Computed values

Formula & Symmetry & System & Functional & Defect's donor level, below the conduction-band bottom [eV] & Defect's deepest level, from the nearer band edge [eV] \\
\hline
hexagonal SrBe3O4 & P-62c, #190 & Vac_O & r²SCAN, against HSE06's band edges & 1.59 & 2.40 \\